Compound, Space group, Method, Computed least direct gap [eV]
SrZnGa2S5, P212121, r²SCAN, 2.54
yttrium metaborate, C2, HSE, 7.06